{"formula": "TlLiNa2I4", "sg": "Cmmm", "case": "-1% (010) biaxial strain", "xc": "r2SCAN", "frequency of the lowest Γ-point optical mode (negative values denote imaginary frequencies) [cm-1]": 34.10, "mean electronic dielectric constant ε∞": 3.932, "directionally averaged long-wavelength refractive index": 1.983}